DFT results

- C3Sb4 [C2/m, no. 12]: r2SCAN+rVV10 volume per atom 21.6 Å³ per atom
- Li3In2Se4F [Cm]: PET-MAD, harmonic, on a structure that the potential relaxed and DFT didn't lowest Γ-point optical phonon frequency from a machine-learned potential (negative if imaginary) 8 cm-1, highest Γ-point phonon frequency without LO-TO splitting (machine-learning potential) 594 cm-1, lowest cell-doubling zone-boundary phonon frequency (MLIP, imaginary modes shown as negative) 4 cm-1, MLIP minimum phonon frequency ω_min (negative if imaginary, otherwise 0) 0 cm-1, MLIP maximum phonon frequency 640 cm-1, ⟨ωph⟩ (ML potential) 206 cm-1
- SrScCoRuAg [Pm, no. 6]: r²SCAN (remark: the magnetic order is undecided) maximum local magnetic moment 2.12 Bohr magnetons, μ0M 0.21 T, unsigned degree of spin polarisation at EF 19 %, E(lowest non-FM order) − E(FM) 0.0 meV per magnetic atom
- CrTiNb8O7 [P4/mmm, no. 123]: r²SCAN modulus of rigidity 121 GPa, tensile modulus 306 GPa